At the TASK on r2SCAN geometries level, Si3Ge (P-4m2) with B on 0.694% of the Si sites (2.5×10²⁰ cm⁻³) (ordered alloy, periodic array of neutral dopants, site beside 4 Si, at the undoped r2SCAN lattice, site symmetry -42m, no spin-orbit coupling) (remark: not checked against measurements; another form is close in energy, and other methods may prefer it) shows a number of delocalised holes introduced per dopant of 1.

At the r2SCAN level, Si (Fd-3m) with Ga on 3.12% of the Si sites (1.5×10²¹ cm⁻³) (periodic array of neutral dopants, at the undoped r2SCAN lattice, no spin-orbit coupling) (remark: not checked against measurements) shows a number of delocalised holes introduced per dopant of 1.